Simulation summary

- Ge2Te3 (P-31m), +1.5% strain along [0001], no Poisson relaxation: rev-vdW-DF2 D(E) averaged from about 0.2 eV below to about 0.2 eV above EF 0.448 states/eV per atom, energy relative to the unstrained structure 0.655 meV atom⁻¹, σ (uniaxial, tension positive) 0.502 GPa
- SnZrTiS6 (R-3), R-3 ordering, 100% unlike pairs: rev-vdW-DF2 ΔE relative to the R3 configuration 0.030 meV atom⁻¹
- CuAgCo4 (Amm2): EAM (force field) B0 146 GPa
- Al7P6Sb (Cm), +1.5% strain along [010], no Poisson relaxation: PBEsol hole conductivity effective mass (directional harmonic mean) 0.358 m_0, energy relative to the unstrained structure 2.107 meV atom⁻¹, σ (uniaxial, tension positive) 2.136 GPa
- ordered HgS0.5Te0.5 (I-42d): HSE06 V/N 30.4 Å3/atom
- C8H12S4 (P-1), at 1.5 GPa: rVV10 calculated energy gap 1.24 eV
- Ni12Zr2Si7 (P-3), (11-20) biaxial strain, ε = -3.6%: r2SCAN+rVV10 D(E) averaged from about 0.4 eV below to about 0.4 eV above EF 0.461 states/eV per atom, energy relative to the unstrained structure 31.48 meV atom⁻¹, average of the two in-plane principal stresses (tension taken as positive) -11.99 GPa
- Nb2Si3C5 (I-4m2): PBEsol+DMFT calculated energy gap 0.00 eV
- C25H23NSe (C2): DD-r2SCANH calculated energy gap 3.66 eV
- NiRhMo2 (Pmmn), (001) biaxial strain, ε = +2.25%: OFR2 calculated energy gap 0.00 eV
- bridgmanite (MgSiO3) (Pnma): LDA (remark: doubtful: it includes the strain energy of another functional's geometry) heat of formation -3.02 eV/atom; vs experimental value: formation enthalpy = -1457 kJ/mol (Mg-perovskite, 298 K)
- N-Nb2O5, (001) biaxial strain, ε = +1%: HSE06 (remark: doubtful: the result may have an error that comes from the set-up or the analysis) longest O–neighbour distance in the first coordination sphere 2.024 angstrom